1. melt-quenched amorphous InGaZnO<sub>4</sub> (quench rate 270 K/ps), H atom (neighbours Ga at 1.52 Å (which has 3 O); nearest O at 2.22 and 2.57 Å) at interstitial H (charge -1; as H on metal; nearest metals Ga at 1.5 Å, Zn at 2.5 Å, In at 2.6 Å, Zn at 2.9 Å and In at 3.3 Å): r2SCAN meta-GGA (remark: such values missed their lab check, which had only other elements; a learned potential made the glass; usually not the lowest form at this charge) C_Q (e²qQ/h) of ²H 0.083 MHz, η<sub>Q</sub> 0.07